Q: What does DFT (PBE) give for neutral gallium on the germanium site (site 1 of 2) in GaGe₂SbTe₅ (P3m1, trigonal) (36-atom cell)?
A: The electronic DOS in a window of about ±0.4 eV centered on the Fermi energy is 0.361 states/eV per atom.

Q: What does DFT (PBEsol) give for CoS2 (Pa-3)?
A: The electronic DOS in a window of about ±0.4 eV centered on the Fermi energy is 0.577 states/eV per atom, the spin polarisation of the electronic states near the Fermi level is 22.81 % and the max. atomic spin moment ms is 0.701 μB.
As measured, it has an ordered moment of 0.882 μB (pyrite type, single crystal, for Co, 20 K, unpolarised neutron diffraction).